crystal  space group  system  functional  substitution energy [eV]
PdTe2  P-3m1  Re substituting for Pd, 1 in 9  r²SCAN  1.81